With DFT (r2SCAN), we obtain for Sr2NiPdAl4 (Amm2) a heat of formation of -0.56 eV atom⁻¹.

With r2SCAN+rVV10, we obtain for KNa2In3I6 (C2/m) a heat of formation of -0.98 eV atom⁻¹.

Calculations on Pd3Se2S (P42/mbc) with DFT (r2SCAN) yield a heat of formation of -0.42 eV atom⁻¹.

Calculations on AgMoO2(AsO4) (P212121) with DFT (r2SCAN) yield a heat of formation of -1.47 eV atom⁻¹.

Calculations on intermetallic Y2Ir4GaSn3 (P-4m2) with DFT (r2SCAN) yield a heat of formation of -0.61 eV atom⁻¹.

Calculations on YScNi2 (P4/mmm) with DFT (r2SCAN) yield a heat of formation of -0.37 eV atom⁻¹.

With DFT (r2SCAN), we obtain for Li2ZrSe2S (Immm) a heat of formation of -1.58 eV atom⁻¹.

Calculations on B8O (P21/m) with DFT (r2SCAN) yield a heat of formation of -0.57 eV atom⁻¹.